DFT results

TASK on r2SCAN geometries run on 4H-SiC (P63mc) with Tl on 2.78% of the C sites (1.3×10²¹ cm⁻³), periodic array of neutral dopants, site beside 4 Si (hexagonal), at the undoped r2SCAN lattice, site symmetry 3m, no spin-orbit coupling (remark: not checked against measurements; another form is close in energy, and other methods may prefer it) finished: calculated average energy of the spin-majority Tl p gap state, referenced to the valence-band maximum = 1.64 eV, calculated lower band edge of the majority-spin Tl p defect band within the gap, above EV = 1.12 eV, calculated majority-spin Tl p gap-level top, E − E_VBM = 2.36 eV, in-gap Tl p-level filling (majority spin) = 94 %, majority-spin Tl p gap-level weight on Tl = 32 %